Calculated properties

WMoO6 in Pm, sheet, 1 layer by DFT (LDA) (remark: doubtful) -> electron affinity 7.84 eV
inverse spinel MgGa₂O₄ in Imma, Ti substitutional on Ga (Ti_Ga) (6-fold site), 1/8 substitution by DFT-PBEsol -> lattice constant a 5.868 Å, lattice constant b 5.924 Å, lattice constant c 8.292 Å, mean distance from the doped site to its 6 nearest neighbours 2.018 Å, change in volume per atom 1.274 %
Zn₄S₃Se in P3m1, (112̄0) face, 7.6-Å-thick slab by DFT (LDA) -> electron affinity 3.70 eV
LiF, (001) face, 4.0-Å-thick slab by DFT-PBE -> ionization energy 7.41 eV; vs experiment: LiF (Fm-3m): ionisation energy = 12 eV (photoemission threshold, Eg + Ea)
high-temperature tetragonal NbPO₅ by WC (remark: doubtful) -> hole mass (harmonic mean over directions) 1.931 m_e
MnNiP in Pnma, (010) face, 6.9-Å-thick slab by DFT-PBE -> density of states within about 0.2 eV of the Fermi level 0.750 states/eV per atom, spin polarisation near the Fermi level -29.65 %, largest spin moment on one atom 2.604 μB
Hf₂Ti₂CN₃ in R3̄m, neutral vacant C site (Vac_C), 32-atom simulation cell by DFT-PBE -> density of states within about 0.4 eV of the Fermi level 0.366 states/eV per atom
IrPd in R3̄m, (112̄0) face, 9.5-Å-thick slab by DFT-PBE -> work function 4.81 eV